Calculated properties

compound & system & theory & remark & segregation energy from its most stable site in bulk W (negative if bound) (most stable site) [eV] \\
\hline
solute C at the Σ11 (332) [1-10] symmetric tilt boundary of a bcc W bicrystal & with 1.06 solute atoms per square nanometre & PBEsol & the same calculation in r2SCAN missed its lab check & -2.77 \\